Simulation summary

compound, symmetry, case, theory, remark, on-site force constant along the stiffest axis (all other atoms fixed) [eV/Å²], "on-site IFC (intermediate axis, other atoms fixed) [eV/Å²]", lowest eigenvalue of the single-atom Hessian (all other atoms frozen) [eV/Å²]
zinc-blende boron nitride, -, "C_B-Mg_B associate, charge -2, C1 symmetry, atom: the defect's C, with 3 N and 1 B as neighbours", DFT (r2SCAN), -, 55.5, 39.8, 28.7
ordered Hf0.5Zr0.5O2, Pc, "Mg_Hf-N_O associate, polar orthorhombic phase, Hf and Zr in alternate (001) planes, charge +2, at a 3-fold site of O, C1 symmetry, atom: the defect's N, with 2 O, 1 Mg and 1 Hf as neighbours", DFT (r2SCAN), -, 43.7, 28.0, 6.93
germanium-I, -, "S_Ge-F_i associate, at the measured lattice, charge +1, C3v symmetry, atom: the defect's F, with 1 Ge as neighbours", DFT (r2SCAN), the cell may be too small, 13.3, 3.98, 3.92
cubic Y2O3, Ia-3, "Si on Y's site next to interstitial O, charge -1, C1 symmetry, atom: the defect's Si, with 4 O as neighbours", DFT (r2SCAN), -, 44.5, 41.8, 39.7